First-principles data

h-boron nitride (P6_3/mmc, hexagonal), defect pair of a magnesium-on-boron substitution and an oxygen-on-nitrogen substitution (Mg_B–O_N), at the measured lattice, charge 0; r2SCAN (remark: such values missed their lab check); defect-induced change in the 1s binding energy of one nitrogen atom 1.9 Å from the center of the defect (initial-state model, relative to the perfect crystal): -2.37 eV; defect-induced change in the 1s binding energy of one nitrogen atom 2.0 Å from the center of the defect (initial-state model, relative to the perfect crystal): -2.36 eV; N 1s core-electron binding energy shift ΔCEBE referenced to defect-free bulk (initial-state model, mean of 2 atoms at a distance of 2.7 Å from the defect centre): 0.12 eV; defect-induced change in the 1s binding energy of one nitrogen atom 3.0 Å from the center of the defect (initial-state model, relative to the perfect crystal): 1.15 eV; N 1s core-electron binding energy shift ΔCEBE referenced to defect-free bulk (initial-state model, mean of 2 atoms at a distance of 3.4 Å from the defect centre): 0.21 eV
wurtzite gallium nitride, defect pair of an aluminum-on-gallium substitution and an aluminum-on-gallium substitution (Al_Ga–Al_Ga), charge 0; r2SCAN (remark: such values missed their lab check); defect-induced change in the 1s binding energy of one nitrogen atom 1.1 Å from the center of the defect (initial-state model, relative to the perfect crystal): -0.38 eV; defect-induced change in the 1s binding energy of one nitrogen atom 2.1 Å from the center of the defect (initial-state model, relative to the perfect crystal): -0.21 eV; N 1s core-electron binding energy shift ΔCEBE referenced to defect-free bulk (initial-state model, mean of 2 atoms at a distance of 2.5 Å from the defect centre): -0.20 eV; defect-induced change in the 1s binding energy of one nitrogen atom 3.0 Å from the center of the defect (initial-state model, relative to the perfect crystal): -0.18 eV; defect-induced change in the 1s binding energy of one nitrogen atom 3.1 Å from the center of the defect (initial-state model, relative to the perfect crystal): -0.18 eV; defect-induced change in the 1s binding energy of one nitrogen atom 3.3 Å from the center of the defect (initial-state model, relative to the perfect crystal): -0.18 eV